DFT results

Formula, Space group, System, Theory, VBM depth below vacuum [eV]
Bi1 O6 Sb1 V1(110) slab, C2/c, "terminated by Bi2O4 over VSb, from the bulk band edges", r2SCAN+U, 4.85